First-principles data

Task: estimate the r2SCAN ΔSCF on r2SCAN+rVV10 geometries result for a surface W atom (bonded to 10 W, and to Cl of the adsorbate; level with the adsorbate-free surface's top heavy atom; one of 5 alike) beside reacted Si2Cl6 (split into ClSi (on W), Cl2Si (on W) and 3 × Cl (on W)) on bare W(110) (coverage 0.88 per nm²) (remark: its lab check passed, but had no case like this; other products may be lower).
Answer: W 4f7/2 binding energy (referenced to the Fermi level, calibrated to one measured line) 31.21 eV, ΔBE(W 4f7/2) vs. the substrate peak -0.18 eV, W 4f7/2 BE shift from the substrate line (initial-state part only) 0.01 eV and W 4f7/2 final-state shift vs. the substrate line -0.19 eV